BaCaHgP₂ [P1, no. 1] (P1 atomic arrangement with 57% mixed pairs) was studied in PET-MAD-S 1.6+D3(BJ) (machine-learned potential), where its energy relative to the Cmc21 order equals 58.05 meV/atom.